{"compound": "InI", "space_group": "P4/nmm", "method": "r²SCAN+rVV10", "net magnetization [μB/atom]": 0.00}
{"compound": "Mn2 O3", "space_group": "R-3, #148", "method": "r²SCAN+U", "net magnetization [μB/atom]": 1.60}